First-principles data

| Formula | Symmetry | Theory | Frequency of the lowest Γ-point optical mode (negative values denote imaginary frequencies) [1/cm] |
|---|---|---|---|
| Ta7Ir | #139 | DFT (PBEsol) | 112.2 |
| Pb3Sn2Se4Te | #160 | DFT (PBEsol) | 28.92 |
| RbVSe2 | I-4m2 | SevenNet-0 (machine-learned potential) | 49.49 |
| PtSi2 | #225 | HSE12s+SOC | 264.9 |
| TiTaNb | #107 | PET-OMat-S (machine-learned potential) | 137.6 |
| InB3P4 | #115 | DFT (PBEsol) | 69.23 |
| Ag2SOH2 | Pmn21 | DFT (PBEsol) | 22.78 |
| MgZrNi4 | F-43m | r2SCAN meta-GGA | 121.6 |